Computed values

Formula & Symmetry & Case & Theory & Remark & Result \\
\hline
amorphous HfO2 on amorphous InGa3Zn2O8 & - & O atom (bonded to 1 H at 0.96 Å, 1 Zn at 1.99 Å, 1 In at 2.17 Å and 1 Hf at 2.36 Å; bonded to the added H; 0.1 Å into the amorphous InGa3Zn2O8 from the interface) at a Ga vacancy with added 2 H (charge +2; spin moment 1 μB; 2.3 Å into the amorphous InGa3Zn2O8 from the interface) in a stack & HSE06 hybrid DFT & one small model of the interface; includes a wider rearrangement of the stack; an unsure alignment; atoms move off their sites; the passivant doesn't stay bonded at the defect & ground-state O partial charge from intrinsic atomic orbitals -0.87 e \\
non-crystalline In-Zn oxide of metal composition In:Zn = 2:1 & - & O atom (bonded to 1 In and 2 Zn; to 2 In and 2 Zn without the defect; 2.26 Å from the defect) at interstitial H (charge -1; as a hydroxyl; nearest metals Zn at 2.3 Å, In at 2.5 Å, In at 2.7 Å, In at 2.8 Å and In at 2.9 Å) & HSE06 on r2SCAN geometries & such values missed their lab check; a learned potential made the glass; it may ionize in a larger cell; metals trap two of the electrons, and in HSE06 such forms are almost never as stable as charge +1 & oxygen-17 quadrupolar coupling C_Q 4.57 MHz \\
the reactant complex of the gas-phase ligand exchange RhF6 + SiH3N(CH3)2 → Rh(N(CH3)2)F5 + SiH3F & - & quartet & PBE0-D3(BJ)//ωB97X-D3(BJ) & not checked against measurements & relative enthalpy ΔH at 298 K (isolated reactants taken as zero) -229.4 kJ/mol \\
a-Al$_{2}$O$_{3}$ with OH coverage of 7.2 nm⁻² & - & surface O atom (bonded to Al, and to Si of the adsorbate; 0.1 Å below the adsorbate-free surface's top heavy atom) beside the adsorbed product of the step O-H* + SiH3(NiPr2) → O-SiH3* + HNiPr2, coverage 0.90 per nm² & PBEsol ΔSCF on r2SCAN+rVV10 geometries & its lab check passed, but had no case like this; one small patch, and a learned potential made the glass; the surface is metastable, as it has a lower form; the product may have lower forms & E$_{B}$(O 1s) (adsorbate-free surface E$_{vac}$ = 0, calibrated to one experimental line) 535.98 eV; XPS chemical shift of O 1s from the substrate component -0.06 eV \\
Sr$_{4}$Hf$_{3}$O$_{10}$ in the Ruddlesden-Popper structure & - & (001) film at 0% biaxial strain, space group P21/c, the ideal Ruddlesden-Popper cell's axes a ≤ b, single domain at 0 K and fixed strain & DFT-LDA & not checked against measurements; the Ruddlesden-Popper cell can't hold tilts that may lower it & directionally averaged static relative permittivity ε$_{r}$ 24.5; static dielectric constant perpendicular to the film 19.2; zero-frequency relative permittivity along a 27.1; static permittivity in the b direction 27.1; c-axis static dielectric constant 19.2 \\
2H-AlN & - & N$_{\mathrm{i}}$ center, net spin 2 μB at charge +1 and 1 μB at charge 0 & HSE06 hybrid DFT & from an extrapolated curve; such barriers missed their lab check, and real ones can be far lower & classical electron capture barrier at charge +1 from the configuration coordinate diagram 1.30 eV \\
V(C$_{3}$H$_{2}$O$_{4}$)(H$_{2}$O)$_{4}$⁺ (aq) & - & octahedral, triplet, ligand bound by 2 carboxyl O; ligand, in any protonation state: malonate & ωB97M-V/SMD//B3LYP-D4 with no outer waters & - & IAO net charge q(V) 1.51 e; Knizia IAO charge on the malonate ligand -1.29 e; ⟨q$_{IAO}$⟩ of the H₂O ligands 0.19 e; intrinsic atomic orbital (IAO) charge of the most positive hydrogen 0.449 e; atomic spin population of vanadium 1.96 \\
P on Si's site with added H near the interface of nitrided SiO2 on the polar faces of 4H-SiC & - & 0.7 Å into the 4H-SiC from interface 1, the Si face, (0001), of 4H-SiC against nitrided SiO2 & HISS & one site in one model; shallow levels aren't counted & thermodynamically stable charge state with E$_{F}$ at the 4H-SiC valence band maximum 2 e; stable charge state at the CBM of 4H-SiC 0.00 e \\
aqueous-phase ligand exchange [Pd(C$_{2}$H$_{4}$NO$_{2}$)(H$_{2}$O)$_{2}$]⁺ + C$_{2}$H$_{4}$NO$_{2}$⁻ → [Pd(C$_{2}$H$_{4}$NO$_{2}$)$_{2}$] + 2 H$_{2}$O & - & ligand, in any protonation state: glycinate & r2SCAN-D4/SMD//B3LYP-D4 with no outer waters & the same calculation in ωB97M-V/SMD missed its lab check; the method's mean absolute error on like measurements is 10.1 log units; a structure keeps a stray imaginary mode & binding constant expressed as log10 K at 25 °C 22.1 \\
amorphous In-Ga oxide (In:Ga = 1:5) & - & H atom (neighbours Ga at 1.67 Å (which has 4 O), Ga at 1.90 Å (4 O); nearest O at 2.28 and 2.36 Å) at an O vacancy holding two H (charge 0; as two H on metals; the missing O was bonded to 3 Ga; nearest metals Ga at 2.0 Å, Ga at 2.1 Å, Ga at 2.5 Å, Ga at 3.4 Å and In at 3.5 Å) & HSE06 on r2SCAN geometries & such values missed their lab check, which had only other elements; a learned potential made the glass & C_Q(²H) 0.049 MHz; η$_{Q}$ 0.60 \\
4H-SiC(0001) (top Si atoms each bonded to one H) after replacing 12.2 H/nm² with I & - & reaction H(surface) + 1/2 I2(g) → I(surface) + 1/2 H2(g), 0.98 nm² cell & HSE06//r2SCAN+rVV10 & r2SCAN+rVV10 missed its lab check on metals; a rebuilt layer, which a real surface needn't reach; on the hexagonally stacked one of this polytype's two terraces & cumulative average reaction energy up to this coverage, starting from zero 0.97 eV \\
AuAl$_{2}$ & Fm-3m & free-standing 0.96 nm diameter [100] nanowire, 24 atoms per repeat, as Al16Au8 & PBEsol on rescaled r2SCAN geometries & this method missed its lab check on elements' work functions & work function Φ 4.46 eV \\
amorphous Ga-Zn oxide (Ga:Zn = 5:1) & - & O atom (bonded to 3 Ga; 3.89 Å from the defect) at interstitial H (charge -1; as a hydroxyl; nearest metals Ga at 2.4 Å, Ga at 2.6 Å, Ga at 2.7 Å, Zn at 3.0 Å and Ga at 3.2 Å) & r2SCAN meta-GGA & not checked against measurements; a learned potential made the glass; metals trap two of the electrons; without the cell's charged background, about 0.2 eV higher per unit of positive charge; with the core hole its sign may differ & initial-state contribution to the O 1s binding energy shift from the average over O atoms in the defect-free film 0.37 eV; initial-state ΔBE(O 1s) vs. the same atom without the defect -0.18 eV \\
H/Ge(110) at a coverage of one H on every top-layer Ge atom & - & etch step (*Ge)(*GeH)2Ge• + CF4(g) → (*Ge)(*GeH)2GeF + CF3(g) (the dangling bond taking F from CF4), 1.36 nm² cell & transition-state theory on HSE06-D3(BJ)//r2SCAN+rVV10 & this method missed its lab check on barriers; semilocal DFT tends to lower or remove radicals' barriers & log10 of the reaction rate per free site in s⁻¹ from the gas phase at 1 Torr and 25 °C -24.1; log10 of the reaction rate per free site in s⁻¹ from the gas phase at 1 Torr and 250 °C -12.2; log10 of the reaction rate per free site in s⁻¹ from the gas phase at 1 Torr and 600 °C -5.6; log base 10 of the per-second reaction rate constant of the adsorbed species at 25 °C -15.7 \\
Sb/Cu(100), single adatom at a close-packed step & - & - & transition-state theory on r2SCAN+rVV10 & this method missed its lab check on barriers & hop-over (roll-over) step-descent rate per path at 25 °C 1e-08 s⁻¹; hop-over (roll-over) step-descent rate per path at 100 °C 0.00013 s⁻¹; hop-over (roll-over) step-descent rate per path at 250 °C 5.9 s⁻¹; hop-over (roll-over) step-descent rate per path at 400 °C 2300 s⁻¹ \\
pristine Mo(110) & - & loss peak (mostly the antisymmetric deformation of CH3 bonded to N) in the infrared difference spectrum (after less before, reacting groups only, field normal to the surface, 20 cm-1 line width) of the step NMe2* + H* → HNMe2 (earlier: HNMe2 dissociates at a bond to H), 1.1 nm² cell & r2SCAN+rVV10 & such values missed their lab check in r2SCAN+rVV10; the product may have lower forms & harm. freq. 1476 cm-1 \\